Simulation summary

Compound  Space group  Method  NN Cu–O separation [angstrom]  NN Li–F separation [angstrom]
Li3CuO2F2  Cmmm  r2SCAN meta-GGA  1.83  1.97